Ca1 Hg1 O2(11-20) surface (R-3m, #166), slab thickness = 3.6 Å / HSE06 / calculated lowest direct band-gap energy E_dir: 4.528 eV
Pd2 W1(100) surface (Immm, #71), slab thickness = 5.5 Å / HSE06 / workfunction: 4.8 eV